When interstitial H paired with a Mg-for-Hf substitution in monoclinic HfO$_{2}$ (space group P2$_{1}$/c) (charge 0, spin 1/2, about C1 symmetry, nucleus: O with 2 Hf at 2.06 to 2.10 Å and 1 O at 2.34 Å, with the most spin) is calculated with HSE06 (remark: this charge is never the stable one), the ¹⁷O HFC principal value A$_{ii}$ (lowest in magnitude) is 62.1 MHz, the oxygen-17 hyperfine interaction tensor eigenvalue with the middle absolute value is 64.0 MHz, the ¹⁷O HFC principal value A$_{ii}$ (greatest in magnitude) is -263 MHz and the core correction A$_{1c}$ to the ¹⁷O Fermi-contact hyperfine coupling is 93.1 MHz.

We ran HSE06 on interstitial H paired with a N-for-O substitution in alpha-Al$_{2}$O$_{3}$ (space group R$\bar{3}$c) (charge -1, spin 1/2, about C1 symmetry, nucleus: O with 4 Al at 1.87 to 1.99 Å and 1 H at 2.04 Å, 2.04 Å from the atom with the most spin) (remark: this charge is never the stable one) and found that its ¹⁷O HFC principal value A$_{ii}$ (lowest in magnitude) is -30.3 MHz, its oxygen-17 hyperfine interaction tensor eigenvalue with the middle absolute value is -30.4 MHz, its ¹⁷O HFC principal value A$_{ii}$ (greatest in magnitude) is -58.4 MHz and its core correction A$_{1c}$ to the ¹⁷O Fermi-contact hyperfine coupling is 6.90 MHz.

When an Au-for-Ga substitution in GaInO$_{4}$Zn (space group P2/m) (Ga and Zn ordered in rows, charge +1, spin 1/2, about Cs symmetry, nucleus: O with 2 Zn at 2.00 Å, 1 Ga at 2.10 Å and 1 Au at 2.24 Å, with the most spin) is calculated with HSE06, the ¹⁷O HFC principal value A$_{ii}$ (lowest in magnitude) is 25.2 MHz, the oxygen-17 hyperfine interaction tensor eigenvalue with the middle absolute value is 25.7 MHz, the ¹⁷O HFC principal value A$_{ii}$ (greatest in magnitude) is -236 MHz and the core correction A$_{1c}$ to the ¹⁷O Fermi-contact hyperfine coupling is 75.4 MHz.

We ran HSE06 on F on O's site next to P on Si's site in α-quartz SiO2 (space group P3221) (charge -1, spin 1/2, about C1 symmetry, nucleus: O with 2 Si at 1.59 to 1.71 Å, 2.98 Å from the atom with the most spin) (remark: this charge is never the stable one) and found that its ¹⁷O HFC principal value A$_{ii}$ (lowest in magnitude) is -55.4 MHz, its oxygen-17 hyperfine interaction tensor eigenvalue with the middle absolute value is -56.1 MHz, its ¹⁷O HFC principal value A$_{ii}$ (greatest in magnitude) is -65.0 MHz and its core correction A$_{1c}$ to the ¹⁷O Fermi-contact hyperfine coupling is 0.83 MHz.

When an Au-for-Zn substitution in OZn (charge 0, spin 1/2, about Cs symmetry, nucleus: O with 3 Zn at 1.92 Å, 2.53 Å from the atom with the most spin) is calculated with HSE06, the ¹⁷O HFC principal value A$_{ii}$ (lowest in magnitude) is -1.24 MHz, the oxygen-17 hyperfine interaction tensor eigenvalue with the middle absolute value is -1.40 MHz, the ¹⁷O HFC principal value A$_{ii}$ (greatest in magnitude) is -12.7 MHz and the core correction A$_{1c}$ to the ¹⁷O Fermi-contact hyperfine coupling is 2.87 MHz.

We ran HSE06 on interstitial C in monoclinic O$_{2}$Zr (space group P2$_{1}$/c) (charge -1, spin 1/2, about C1 symmetry, nucleus: O with 3 Zr at 2.06 to 2.10 Å, 3.58 Å from the atom with the most spin) (remark: this charge is never the stable one) and found that its ¹⁷O HFC principal value A$_{ii}$ (lowest in magnitude) is -1.62 MHz, its oxygen-17 hyperfine interaction tensor eigenvalue with the middle absolute value is -1.75 MHz, its ¹⁷O HFC principal value A$_{ii}$ (greatest in magnitude) is -10.4 MHz and its core correction A$_{1c}$ to the ¹⁷O Fermi-contact hyperfine coupling is 2.17 MHz.

When a N-for-O substitution in alpha-quartz GeO$_{2}$ (space group P3$_{1}$21) (charge +1, spin 1, about C1 symmetry, nucleus: O with 2 Ge at 1.73 to 1.76 Å, 2.65 Å from the atom with the most spin) is calculated with HSE06 (remark: a lower, rearranged state exists), the ¹⁷O HFC principal value A$_{ii}$ (lowest in magnitude) is -6.66 MHz, the oxygen-17 hyperfine interaction tensor eigenvalue with the middle absolute value is -8.19 MHz, the ¹⁷O HFC principal value A$_{ii}$ (greatest in magnitude) is -17.3 MHz and the core correction A$_{1c}$ to the ¹⁷O Fermi-contact hyperfine coupling is 2.61 MHz.

When the O self-interstitial paired with a Si-for-In substitution in bixbyite In$_{2}$O$_{3}$ (charge 0, spin 1/2, on the In site with 6 O at a mean 2.19 Å, about C1 symmetry, nucleus: O with 3 In at 2.07 to 2.25 Å and 1 O at 2.09 Å, part of the defect and with the most spin) is calculated with HSE06 (remark: this charge is never the stable one), the ¹⁷O HFC principal value A$_{ii}$ (lowest in magnitude) is 50.3 MHz, the oxygen-17 hyperfine interaction tensor eigenvalue with the middle absolute value is 50.6 MHz, the ¹⁷O HFC principal value A$_{ii}$ (greatest in magnitude) is -280 MHz and the core correction A$_{1c}$ to the ¹⁷O Fermi-contact hyperfine coupling is 96.5 MHz.